Calculated properties

At the GGA-PBEsol level, the (100) face of tetragonal LiNaTe (P4/nmm, tetragonal) (film 13.4 angstroms in thickness) shows a calculated minimum direct energy gap of 1.982 eV.

At the AM05 level, Se_N (next to 4 W) in trigonal WTaN2 (P3m1, trigonal) (doped with 25% selenium) shows a density of states within about 0.4 eV of the Fermi energy of 0.444 states/eV per atom.

According to r²SCAN, La3Zn2Ga (Cmmm) has a volume per atom of 26.7 A^3/atom.

According to MACE-MPA-0 (machine-learned potential), orthorhombic ZrLi2O3 (Cmmm, orthorhombic) has a volume per atom of 11.2 A^3/atom.

At the BEEF-vdW level, a 2D form of tetragonal UNI (P4/nmm, tetragonal) (2L) shows a largest on-site spin moment of 2.004 μ_B.

According to HSEsol, the (001) face of monoclinic ReTl2Cl2Br4 (C2/m, monoclinic) (film 5.9 angstroms in thickness) (remark: not the ground state) has a total magnetic moment per atom of 0.33 μB/atom.

At the GGA-PBEsol level, a (010) slab of Au4HfSc (approximately 9 Å in thickness, {100}-oriented in the parent tetragonal frame, mercury in place of the outermost gold) shows a calculated electronic band gap of 0.00 eV.

According to r2SCAN+D3(BJ), the (100) face of tetragonal In2La4O (I4/mmm, tetragonal) (film 12.2 angstroms in thickness) has a work function of 2.69 eV.

According to EV93, the (10-10) face of hexagonal ZnCdMgS3 (P6_3mc, hexagonal) (film 6.9 angstroms in thickness) has a VBM depth below vacuum of 4.18 eV.

According to rev-vdW-DF2, monoclinic Zn5Cu4Ba2 (C2/m, monoclinic) has a density of states within about 0.4 eV of the Fermi energy of 0.451 states/eV per atom.

According to GGA-PBEsol, Ga_Zn (site 1 of 3) in orthorhombic SnZn4Ag3Sr2 (C222, orthorhombic) (1-in-12 replacement) has an energy of substitution of -0.31 eV.

According to GGA-PBEsol, a (110) slab of AlLaGe (film thickness ~8 Å) has a work function of 3.63 eV.

At the HISS level, the (11-20) face of rhombohedral AuNiPd2 (R-3m, rhombohedral) (film 9.6 angstroms in thickness) shows a work function of 4.65 eV.

At the HSE06 level, P_N (next to 3 Al and 1 Sc) in hexagonal AlGaScN3 (P6_3mc, hexagonal) (1-in-18 replacement) shows a calculated widest gap in the density of states around EF of 3.382 eV and a calculated E_gap (HOMO-LUMO) of 3.382 eV.

At the r²SCAN level, rhombohedral CrFrSe2 (R3m, rhombohedral) shows an E_f of -1.00 eV per atom.

At the r²SCAN level, the (110) surface of RhCo (P4mm) (7.4 Å film) shows a density of states within about 0.2 eV of the Fermi energy of 0.975 states/eV per atom, a spin polarization near the Fermi level of -49.84 % and a largest on-site spin moment of 2.193 μ_B.

At the HSE06 level, Hg_Ag in monoclinic MnAg2F5 (C2/c, monoclinic) (1-in-8 replacement) shows a calculated widest gap in the density of states around EF of 1.670 eV, a calculated E_gap (HOMO-LUMO) of 1.670 eV, a total spin magnetic moment of the cell of 1 μ_B and a largest on-site spin moment of 3.461 μ_B.

At the HSE06 level, tetragonal AlNi2TaGe2 (I4mm, tetragonal) (remark: doubtful: the cell and its end members may not have kept one structure) shows an excess enthalpy over a mechanical mixture of P4/mmm TaNi2Al3 and P4/mmm TaNi2Ge3 of -45.92 meV atom⁻¹.

At the r2SCAN+D3(BJ) level, V_F^{0} (site 5 of 6) in triclinic Bi2BaF12 (P-1, triclinic) (supercell of 30 atoms) shows a maximum host-atom displacement Δr_max of 2.434 angstrom.

According to GGA-PBEsol, monoclinic Hf5CN4 (C2/m, monoclinic) has a volume per atom of 11.6 A^3/atom.

At the GGA-PBEsol level, Ti5Ni4Pd2Al (Imm2) shows a volume per atom of 13.5 A^3/atom.

According to GGA-PBEsol, CoPt2Pd2 (I4/mmm) has a total magnetic moment per atom of 0.62 μB/atom.

According to GGA-PBEsol, rhombohedral InBiO3 (R3c, rhombohedral) has a calculated electronic band gap of 3.03 eV.

According to r²SCAN, a neutral Bi-on-Pt antisite (next to 4 Bi and 8 Pt) in MgPt6Bi (P4/mmm) (32-atom cell, from the pure elements) has a formation energy E_f of 2.94 eV.